Simulation summary

Calculations on CuAlBaTe₂Se [Cmc2₁, orthorhombic] (with the lattice vectors of BaScCuTe₂Se) with HSE yield a calculated Eg of 0.38 eV. Calculations on Sn₃TiS₇Se [R3m, rhombohedral] (+2% axial strain along [0001] at fixed cross-section) with r²SCAN yield a calculated Eg of 0.73 eV. Calculations on Al₃Mn [P4₂/mnm, tetragonal] with BLYP yield a calculated Eg of 0.00 eV. Experimentally, Al3Mn (phase not stated) has a band gap of 0 eV (metallic, no gap). With r2SCANh, we obtain for NS₂ [P4₂nm, tetragonal] (external pressure of 8 GPa) a calculated Eg of 1.49 eV. With HSE, we obtain for Al₂GaIn₃As₅P [Cm, monoclinic] a calculated Eg of 1.38 eV. With LDA (VWN), we obtain for Pd₃Au [Cmmm, orthorhombic] (external pressure of 6 GPa) a calculated Eg of 0.00 eV. Calculations on SnMg₅S₄Te₂ [P3m1, trigonal] with LDA yield a calculated Eg of 0.93 eV. With LDA, we obtain for Ti₂CaKO₆ [P4/mmm, tetragonal] a calculated Eg of 0.00 eV. With M08-HX, we obtain for Na2MnTeO6 [R3] (spins alternating (10-11) planes) a calculated Eg of 7.21 eV. With GLLB-SC, we obtain for ordered PbMgS₀.₅Se₁.₅ [P4mm, tetragonal] (external pressure of 3 GPa) a calculated Eg of 1.76 eV. Calculations on Au₂RuO₅ [I4mm, tetragonal] (with the lattice vectors of RuCu₂O₅) with PBEsol+DMFT yield a calculated Eg of 0.00 eV. Calculations on C₁₀H₁₀O₄Te₂ [P1̄, triclinic] (external pressure of 1 GPa) with evGW0@r2SCAN yield a calculated Eg of 4.70 eV.